Simulation summary

HfTi₂Fe intermetallic (space group P4/mmm, no. 123), (110) face, 4.2 Å thick by LDA (remark: doubtful) -> density of states within about 0.2 eV of the Fermi level 1.316 states/eV per atom
NiAl, (110) film, about 12 Å thick by PBE -> density of states within about 0.2 eV of the Fermi level 0.475 states/eV per atom
NiW intermetallic (space group P4/mmm, no. 123), (110) face, 5.6 Å thick by r²SCAN (remark: doubtful) -> density of states within about 0.2 eV of the Fermi level 0.911 states/eV per atom
lanthanum iridium arsenide LaIr₂As₂ (space group P4/nmm, no. 129) by PBE -> density of states within about 0.2 eV of the Fermi level 0.575 states/eV per atom
Pt₂GeSi (space group Pmc2₁, no. 26), (010) face, 12.2 Å thick by PBE -> density of states within about 0.2 eV of the Fermi level 0.448 states/eV per atom
fluorite-type CoSi2 (space group Fm-3m), (110) surface, 3.8 Å film by LDA -> density of states within about 0.2 eV of the Fermi level 0.625 states/eV per atom
orthorhombic NiSi (space group Pnma, no. 62), (001) face, 11.0 Å thick by PBEsol -> density of states within about 0.2 eV of the Fermi level 0.382 states/eV per atom
α-SnO (space group P4/nmm) by rVV10 -> density of states within about 0.2 eV of the Fermi level 0.034 states/eV per atom